Calculated properties

Within DFT-r2SCAN, monoclinic nickel diphosphide [C2/c] is found to have a √⟨u²⟩ per Cartesian component for Ni at 298 K of 0.073 Å and a √⟨u²⟩ per Cartesian component for P at 298 K of 0.069 Å. CoGeRuO6 [P-31c] was studied in r2SCAN+U, where its √⟨u²⟩ per Cartesian component for Co at 298 K equals 0.069 Å, its √⟨u²⟩ per Cartesian component for Ge at 298 K equals 0.064 Å, its √⟨u²⟩ per Cartesian component for Ru at 298 K equals 0.057 Å and its √⟨u²⟩ per Cartesian component for O at 298 K equals 0.071 Å. Within r2SCAN+U, elpasolite Rb2NaCrF6 is found to have a √⟨u²⟩ per Cartesian component for Rb at 298 K of 0.115 Å, a √⟨u²⟩ per Cartesian component for Na at 298 K of 0.102 Å, a √⟨u²⟩ per Cartesian component for Cr at 298 K of 0.081 Å and a √⟨u²⟩ per Cartesian component for F at 298 K of 0.119 Å. PbTe2 [Pa-3] was studied in r2SCAN+rVV10, where its √⟨u²⟩ per Cartesian component for Pb at 298 K equals 0.197 Å and its √⟨u²⟩ per Cartesian component for Te at 298 K equals 0.197 Å. Within r2SCAN+rVV10, SrCaZnBi2 [Cmc2_1] is found to have a √⟨u²⟩ per Cartesian component for Sr at 298 K of 0.131 Å, a √⟨u²⟩ per Cartesian component for Ca at 298 K of 0.111 Å, a √⟨u²⟩ per Cartesian component for Zn at 298 K of 0.125 Å and a √⟨u²⟩ per Cartesian component for Bi at 298 K of 0.106 Å. Within DFT-r2SCAN, ordered Sr0.5Ca0.5In2O4 [R3m] is found to have a √⟨u²⟩ per Cartesian component for Sr at 298 K of 0.088 Å, a √⟨u²⟩ per Cartesian component for Ca at 298 K of 0.086 Å, a √⟨u²⟩ per Cartesian component for In at 298 K of 0.078 Å and a √⟨u²⟩ per Cartesian component for O at 298 K of 0.089 Å. Within r2SCAN+rVV10, ordered AlSb0.5As0.5 [I-42d] is found to have a √⟨u²⟩ per Cartesian component for Al at 298 K of 0.098 Å, a √⟨u²⟩ per Cartesian component for Sb at 298 K of 0.092 Å and a √⟨u²⟩ per Cartesian component for As at 298 K of 0.090 Å. Within DFT-r2SCAN, NiAs-type manganese antimonide is found to have a √⟨u²⟩ per Cartesian component for Mn at 298 K of 0.095 Å and a √⟨u²⟩ per Cartesian component for Sb at 298 K of 0.093 Å.